Calculated properties

Q: What does DD-RSH-CAM give for a silver substitutional on zinc in rhombohedral IGZO (ZnInGaO₄) (space group R3m) (remark: this charge state isn't settled)?
A: The nearest-neighbour Ag–O distance, charge state +3 is 2.00 angstrom, the magnitude of the Ag displacement from its lattice site for defect charge +3 is 0.92 angstrom, the nearest-neighbour Ag–O distance, charge state +2 is 2.04 angstrom and the magnitude of the Ag displacement from its lattice site for defect charge +2 is 0.05 angstrom.